Calculated properties

| Crystal | Space group | Theory | Energy of mixing from PtNiCu2 and PtNiRu2 in the P4mm structure [meV/atom] | Poisson's ratio (Hill average) | Longitudinal speed of sound in a polycrystal [km/s] | Transverse speed of sound in a polycrystal [km/s] | Elastic Debye temperature [K] |
|---|---|---|---|---|---|---|---|
| Pt2Ni2Cu3Ru | I4mm | GGA-PBEsol | 118.4 | 0.330 | 5.050 | 2.547 | 367.6 |